1. Na2SeO [P4/mmm], (110) surface, 8.2 Å film: PBE calculated band gap 0.00 eV
2. K2SnTe3 [No. 64], (001) surface plane, 13.3 Å slab: MACE-MPA-0 (machine-learned potential) surface energy 0.13 J/m2
3. HfSiC2 [No. 156]: r2SCAN lattice constant a 3.319 Å, lattice constant c 10.98 Å
4. CaCdMo2O8 [No. 82]: HSE06 calculated widest gap near the Fermi level 4.129 eV, calculated gap between filled and empty levels 4.129 eV
5. 3R-NbS2, atomically thin sheet, 1L: LDA work function 6.31 eV
6. L10 NiFe [No. 123]: PBEsol density of states within about 0.2 eV of the Fermi level 0.636 states/eV per atom, mean Fermi velocity 4.565 10⁵ m/s, spin polarisation near the Fermi level -31.71 %, largest spin moment on one atom 2.533 μB; vs experiment: Fe0.5Ni0.5 (alloy, Fm-3m): ordered moment = 2.54 μB (single crystal, for Fe, 300 K, disordered, neutron scattering)
7. alpha-CsCl [No. 221], (110) surface plane, 5.8 Å slab: PBEsol ionization energy 5.49 eV; vs experiment: CsCl (Pm-3m): ionisation energy = 7.71 eV (photoelectric threshold)
8. CdCl2-type MnCl2, atomically thin sheet, 2 layers thick: LDA (VWN)+U (remark: not the ground state) net magnetic moment 1.67 μB/atom
9. Ga3PAs2 [No. 156], (11-20) surface plane, 3.9 Å slab: PBE electron affinity 3.47 eV
10. Sc2InAl3N6 [P31m], (10-10) surface, 14.8 Å film: PBEsol ionization energy 4.30 eV
11. BAlN2, film with its surfaces parallel to the (11-20) planes, ~9 Å thick, indexed on the ordered crystal's axes, outermost Al replaced by Sb: r2SCAN+rVV10 electron affinity 1.77 eV
12. rhombohedral BiFeO3 [R3c], neutral Fe vacancy, 30-atom cell: r2SCAN (remark: doubtful: the moment doesn't fit the electron count, so bands are partly filled on this k-mesh) net spin moment of the cell 1.357 μB, largest spin moment on one atom 3.973 μB
13. Ge3Si5 [Amm2], neutral Si vacancy (site 2 of 4), 32-atom cell, Ge-rich: PET-OMat-S (machine-learned potential) formation energy 2.90 eV
14. B6C3SeS2, atomically thin sheet: PW91 (remark: doubtful) electron affinity 3.58 eV
15. alpha-PbO2-type GeO2: HSE06@PBE calculated smallest direct gap 3.538 eV; vs experiment: GeO2 (rutile, P42/mnm): optical gap = 5.35 eV (direct-allowed transition)
16. Au: r2SCAN density of states within about 0.4 eV of the Fermi level 0.300 states/eV per atom, Drude plasma energy (mean over directions) 9.249 eV, resistivity times mean free path, ρλ (mean over directions) 8.377 10⁻¹⁶ Ω m²; vs experiment: plasma energy = 8.6 eV (Drude model)
17. Y3AlN4 [No. 166], (11-20) surface plane, 8.3 Å slab: r2SCAN surface energy 2.07 J/m2
18. Al2BN3 [Cmc21], (100) surface, 8.9 Å film: LDA ionization energy 5.23 eV
19. Sc4InAl3N8 [No. 12], neutral H at an interstitial site, vs. pure elements, 48 atoms/cell: revPBE (remark: doubtful: it includes the strain energy of another functional's geometry) formation energy 1.73 eV
20. romarchite (SnO): r2SCAN+D3(BJ) lattice constant a 3.800 Å, lattice constant c 4.769 Å, density 6.497 g/cm³, mean distance to the nearest neighbour 2.221 Å, mean spacing of the layers 4.769 Å; vs experiment: a = 3.804, c = 4.826 Å (tetragonal PbO (B10) type), density = 6.446 g/cm³ (tetragonal)
21. IrCu5Al4 [No. 12], (010) surface plane, 4.0 Å slab: PBE work function 4.49 eV
22. B-type Sc2O3 [C2/m], neutral Sc vacancy (site 1 of 3), 30-atom cell: PBE largest spin moment on one atom 0.610 μB
23. NaLiC2 [No. 44], (100) surface plane, 8.1 Å slab: HSE06@PBE calculated smallest direct gap 4.844 eV
24. YSc2InN4 [R-3m], neutral In-on-Sc antisite, 32-atom cell: r2SCAN mean outward shift of the defect site's first shell of neighbours 0.046 Å, largest shift of a host atom 0.063 Å